Crystal & Symmetry & Case & Functional & Result \\
\hline
Rh5Sc6Zn & Immm, #71 & - & r²SCAN & Zn-site V_zz -0.76 ×10²¹ V/m²; electric field gradient asymmetry η at the zinc nucleus 0.36; modulus of the zinc nuclear quadrupole coupling e²Qq/h 2.24 MHz; maximum zinc nuclear quadrupole resonance (NQR) frequency 0.655 MHz \\
Ni6BAs2 & P-62m & - & r²SCAN & unscreened free-electron (Drude) plasma energy 3.69 eV; lowest bare plasma energy over all polarisations 3.01 eV; lowest plasmon energy 21.31 eV; solar absorptance of an opaque sample 42 %; VLT (10 nm film) 19 %; spectral width of the hyperbolic regime 0.00 eV \\
K2NpRb3S6 & C2/m, #12 & - & r2SCAN shifted to the HSE06 gap + spin-orbit coupling & b-axis refractive index at 589 nm 2.27; n(589 nm) at 34° from the a axis 2.29; refractive index at 589 nm at 53° to the c axis 2.30 \\
C16H13Cl3N2O3S & P-1, #2 & - & r2SCAN+rVV10 & nearest-neighbour bond length d(H–O) 0.99 angstrom; nearest-neighbour bond length d(C–H) 1.09 angstrom; nearest-neighbour bond length d(C–O) 1.21 angstrom; nearest-neighbour bond length d(C–N) 1.31 angstrom; minimum C–C interatomic distance 1.37 angstrom; nearest-neighbour bond length d(C–Cl) 1.71 angstrom \\
Ag3AlZn6 & P21/m, #11 & - & r²SCAN & minimum Zn–Zn interatomic distance 2.69 angstrom; nearest-neighbour bond length d(Ag–Zn) 2.70 angstrom; nearest-neighbour bond length d(Ag–Al) 2.72 angstrom \\
Sr2Au4SnSb3 & P-4m2 & 121Sb Mössbauer spectrum & r2SCAN+rVV10 & ⟨δ⟩ relative to InSb 0.01 mm/s \\
Ce2Rb3Se6Tl & C2/m, #12 & - & r2SCAN+rVV10 & electron occupation of the 4f subshell per cerium atom 1.0; centre of gravity of the occupied Ce 4f states with respect to the top of the valence band -1.03 eV; electron occupation of the 4p subshell per selenium atom 4.7; centre of gravity of the occupied Se 4p states with respect to the top of the valence band -1.66 eV \\
YAgZn11 & C2/m & - & r²SCAN & reflectance dip wavelength 580 nm; reflectance at the dip 62 % \\
Cs2NpO2Cl4 (cesium neptunyl(VI) tetrachloride) & C2/m, #12 & - & r2SCAN+U & electron occupation of the 5p subshell per cesium atom 6.0; centre of gravity of the occupied Cs 5p states with respect to the top of the valence band -5.91 eV; electron occupation of the 6d subshell per neptunium atom 1.8; centre of gravity of the occupied Np 6d states with respect to the top of the valence band -2.69 eV; electron occupation of the 5f subshell per neptunium atom 3.8; centre of gravity of the occupied Np 5f states with respect to the top of the valence band -1.31 eV \\
InRh4Zn3 & R-3m, #166 & - & r²SCAN & interband ε_2 at 0.5 eV 24; interband ε_2 at 0.75 eV 16; interband ε_2 at 1 eV 14; interband ε_2 at 1.25 eV 12; interband ε_2 at 1.5 eV 12; interband ε_2 at 2 eV 16 \\
BaAlSbS4 & P21/m & - & r2SCAN+rVV10 & rigidity modulus 10.8 GPa; elastic modulus (E) 27.7 GPa; Poisson's ratio σ 0.29; density ρ 3.67 g/cc; B 17.5 GPa; A_U 9.2 \\
CrFe2 & P-3m1, #164 & - & r²SCAN & unscreened free-electron (Drude) plasma energy 5.26 eV; lowest bare plasma energy over all polarisations 4.77 eV; lowest plasmon energy 12.63 eV; solar absorptance of an opaque sample 38 %; VLT (10 nm film) 15 %; spectral width of the hyperbolic regime 0.00 eV \\